Computed values

We ran HSE06 (relaxed in HSE06) on N on O's site in amorphous In-Ga-Zn oxide (In:Ga:Zn = 4:2:3) (at an O site originally bonded to Zn at 2.08 Å, In at 2.11 Å, In at 2.18 Å, In at 2.21 Å) (remark: a learned potential made the glass; not checked against measurements, and a related check on crystals missed; the RPA puts such levels lower in energy; one site in one model) and found that its charge-state transition level (-/+) under the CBM is 0.78 eV.